crystal	case	functional	remark	result
Si(111) slab with H atoms on the remaining surface sites	band of the Si-H stretch of SiH bonded to three Si (3 modes per cell) at the reacting site after the step SiH2Cl2(g) → SiHCl2* + H* (at two neighbouring top atoms (bare Si and bare Si)), in-plane cell area of 1.2 nm²	r²SCAN+rVV10	the product may have lower forms	harmonic wavenumber of the band's lowest mode 2164 cm-1; harmonic wavenumber of the band's highest mode 2179 cm-1
amorphous SiO2 surface carrying 4.1 × 10¹⁴ OH/cm²	band of the antisymmetric deformation of CH3 bonded to Si (4 modes per cell) at the reacting site after the step O-H* + SiMe3(NMe2) → O-SiMe2(NMe2)* + CH4, in-plane cell area of 1.5 nm²	r²SCAN+rVV10	such values missed their lab check in r2SCAN+rVV10; one small patch, and a learned potential made the glass; noisy force constants; the product may have lower forms	harmonic wavenumber of the band's lowest mode 1432 cm-1; harmonic wavenumber of the band's highest mode 1451 cm-1; harmonic wavenumber (as seen by a field normal to the surface) 1448 cm-1; harmonic wavenumber (as seen by a field parallel to the surface) 1442 cm-1